| compound | system | functional | remark | elastic stiffness C44 [GPa] | elastic stiffness C55 [GPa] | elastic stiffness C66 [GPa] |
|---|---|---|---|---|---|---|
| polar orthorhombic (Pca21) ZrO2 | (101) film at +1% biaxial strain, single domain, axis 1 the long one and 3 along the polarization as counted from fluorite | DFT-r2SCAN | not checked against measurements | 82 | 76 | 113 |
| erbium-doped Hf₀.₅Zr₀.₅O₂ in the polar Pca2_1 phase, Er on 6.25% of cation sites with compensating V_O on 1.56% of O sites | film orientation (111), biaxial strain +2%, alloy model: one Hf₁₅Zr₁₅Er₂O₆₃ SQS, domain state: single, tensor axes: 1 = long axis, 3 = P direction from the fluorite reference | r2SCAN+rVV10 | not checked against measurements | 79 | 59 | 100 |
| magnesium-doped HfO₂ in the polar Pca2_1 phase, Mg on 3.12% of cation sites with compensating V_O on 1.56% of O sites | film orientation (001), biaxial strain -2%, alloy model: one Hf₃₁MgO₆₃ SQS, domain state: single, tensor axes: 1 = long axis, 3 = P direction from the fluorite reference | DFT (LDA) | not checked against measurements | 92 | 102 | 146 |
| strontium-doped Hf₀.₇₅Zr₀.₂₅O₂ in the polar Pca2_1 phase, Sr on 3.12% of cation sites with compensating V_O on 1.56% of O sites | σ = 0, Hf₂₃Zr₈SrO₆₃ SQS (one configuration), monodomain, direction 1 = longest axis, direction 3 = +P defined from the fluorite structure | r2SCAN+rVV10 | not checked against measurements | 92 | 89 | 124 |
| polar orthorhombic (Pca21) ZrO2 with Dy on 18.8% of the cation sites and compensating vacancies on 4.69% of the O sites | stress-free, one quasi-random Zr26Dy6O61 cell, single domain, axis 1 the long one and 3 along the polarization as counted from fluorite | DFT-PBEsol | not checked against measurements; the polar phase is strongly distorted; a more distorted form of the stress-free polar phase is lower | 60 | 53 | 70 |
| polar orthorhombic (Pca21) ZrO2 with Se on 1.56% of the anion sites | cell and ions relaxed to zero stress, Zr₃₂O₆₃Se cell, single-domain state, 1 along the long axis, 3 along P measured from the fluorite phase | DFT (LDA) | not checked against measurements | 81 | 91 | 125 |
| orthorhombic Pca2_1 Hf₀.₅Zr₀.₅O₂ with Al and Ti on 12.5% and 6.25% of the cation sites and compensating V_O on 3.12% of the O sites | σ = 0, Hf₁₃Zr₁₃Al₄Ti₂O₆₂ SQS (one configuration), monodomain, direction 1 = longest axis, direction 3 = +P defined from the fluorite structure | DFT-r2SCAN | not checked against measurements; the polar phase is strongly distorted; a more distorted form of the stress-free polar phase is lower | 73 | 34 | 82 |
| samarium-doped Hf₀.₅Zr₀.₅O₂ in the polar Pca2_1 phase, Sm on 18.8% of cation sites with compensating V_O on 4.69% of O sites | σ = 0, Hf₁₃Zr₁₃Sm₆O₆₁ SQS (one configuration), monodomain, direction 1 = longest axis, direction 3 = +P defined from the fluorite structure | DFT-r2SCAN | not checked against measurements; the polar phase is strongly distorted; a more distorted form of the stress-free polar phase is lower | 62 | 62 | 76 |
| barium-doped Hf₀.₅Zr₀.₅O₂ in the polar Pca2_1 phase, Ba on 3.12% of cation sites with compensating V_O on 1.56% of O sites | film orientation (001), biaxial strain +1%, alloy model: one Zr₁₆Hf₁₅BaO₆₃ SQS, domain state: single, tensor axes: 1 = long axis, 3 = P direction from the fluorite reference | DFT (LDA) | not checked against measurements | 86 | 84 | 114 |
| polar orthorhombic (Pca21) ZrO2 with Ca on 3.12% of the cation sites and compensating vacancies on 1.56% of the O sites | (111) film at 0% biaxial strain, one quasi-random Zr31CaO63 cell, single domain, axis 1 the long one and 3 along the polarization as counted from fluorite | DFT-r2SCAN | not checked against measurements | 81 | 75 | 109 |
| orthorhombic Pca2_1 ZrO₂ with Al and Ce on 6.25% and 3.12% of the cation sites and compensating V_O on 1.56% of the O sites | σ = 0, Zr₂₉Al₂CeO₆₃ SQS (one configuration), monodomain, direction 1 = longest axis, direction 3 = +P defined from the fluorite structure | r2SCAN+rVV10 | not checked against measurements | 78 | 64 | 103 |
| ZrO₂ in the polar orthorhombic Pca2_1 structure with Ca replacing 3.12% of the cations and O vacancies on 1.56% (compensating) and 3.12% (uncompensated) of the O sites | σ = 0, Zr₃₁CaO₆₁ SQS (one configuration), monodomain, direction 1 = longest axis, direction 3 = +P defined from the fluorite structure | DFT-r2SCAN | not checked against measurements | 78 | 71 | 103 |
| yttrium-doped HfO₂ in the polar Pca2_1 phase, Y on 6.25% of cation sites with compensating V_O on 1.56% of O sites | film orientation (111), biaxial strain +3%, alloy model: one Hf₃₀Y₂O₆₃ SQS, domain state: single, tensor axes: 1 = long axis, 3 = P direction from the fluorite reference | r2SCAN+rVV10 | not checked against measurements | 78 | 29 | 85 |
| chromium-doped HfO₂ in the polar Pca2_1 phase, Cr on 6.25% of cation sites with compensating V_O on 1.56% of O sites | σ = 0, Hf₃₀Cr₂O₆₃ SQS (one configuration), monodomain, direction 1 = longest axis, direction 3 = +P defined from the fluorite structure | DFT-r2SCAN | not checked against measurements | 92 | 78 | 126 |
| polar orthorhombic (Pca21) Hf0.5Zr0.5O2 with Si on 6.25% of the cation sites | (001) film at -3% biaxial strain, one quasi-random Hf15Zr15Si2O64 cell, single domain, axis 1 the long one and 3 along the polarization as counted from fluorite | DFT (LDA) | not checked against measurements | 92 | 103 | 145 |
| Pca2₁ ZrO₂ with 6.25% Ti on the cation sites | film orientation (111), biaxial strain +1%, alloy model: one Zr₃₀Ti₂O₆₄ SQS, domain state: single, tensor axes: 1 = long axis, 3 = P direction from the fluorite reference | DFT-r2SCAN | not checked against measurements | 79 | 60 | 102 |
| orthorhombic (oIII, Pca2_1) HfO₂ with 3.12% of its oxygen sites left vacant without charge compensation | cell and ions relaxed to zero stress, Hf₃₂O₆₂ cell, single-domain state, 1 along the long axis, 3 along P measured from the fluorite phase | DFT (LDA) | not checked against measurements | 95 | 101 | 144 |
| polar orthorhombic (Pca21) ZrO2 with Ba on 6.25% of the cation sites and compensating vacancies on 3.12% of the O sites | (111) film at 0% biaxial strain, one quasi-random Zr30Ba2O62 cell, single domain, axis 1 the long one and 3 along the polarization as counted from fluorite | DFT-PBEsol | not checked against measurements | 77 | 70 | 92 |
| polar orthorhombic (Pca21) ZrO2 with Ga on 6.25% of the cation sites and compensating vacancies on 1.56% of the O sites | (001) film at -3% biaxial strain, one quasi-random Zr30Ga2O63 cell, single domain, axis 1 the long one and 3 along the polarization as counted from fluorite | DFT-r2SCAN | not checked against measurements | 74 | 75 | 124 |
| polar orthorhombic (Pca21) ZrO2 with Mg on 3.12% of the cation sites and compensating vacancies on 1.56% of the O sites | (001) film at -2% biaxial strain, one quasi-random Zr31MgO63 cell, single domain, axis 1 the long one and 3 along the polarization as counted from fluorite | r2SCAN+rVV10 | not checked against measurements | 84 | 92 | 132 |
| polar Pca2₁ phase of HfO₂ with 12.5 cat.% Al and F on 6.25% of anion sites | σ = 0, Hf₂₈Al₄O₆₀F₄ SQS (one configuration), monodomain, direction 1 = longest axis, direction 3 = +P defined from the fluorite structure | r2SCAN+rVV10 | not checked against measurements; a more distorted form of the stress-free polar phase is lower | 84 | 64 | 106 |
| aluminum-doped Hf₀.₅Zr₀.₅O₂ in the polar Pca2_1 phase, Al on 6.25% of cation sites with compensating V_O on 1.56% of O sites | film orientation (111), biaxial strain 0%, alloy model: one Hf₁₅Zr₁₅Al₂O₆₃ SQS, domain state: single, tensor axes: 1 = long axis, 3 = P direction from the fluorite reference | DFT (LDA) | not checked against measurements | 73 | 67 | 110 |
| polar orthorhombic (Pca21) HfO2 with Gd on 3.12% of the cation sites and Ta on 3.12% of the cation sites | stress-free, one quasi-random Hf30GdTaO64 cell, single domain, axis 1 the long one and 3 along the polarization as counted from fluorite | DFT-r2SCAN | not checked against measurements | 95 | 90 | 134 |
| barium-doped HfO₂ in the polar Pca2_1 phase, Ba on 3.12% of cation sites with compensating V_O on 1.56% of O sites | film orientation (111), biaxial strain +1%, alloy model: one Hf₃₁BaO₆₃ SQS, domain state: single, tensor axes: 1 = long axis, 3 = P direction from the fluorite reference | DFT-r2SCAN | not checked against measurements | 90 | 76 | 114 |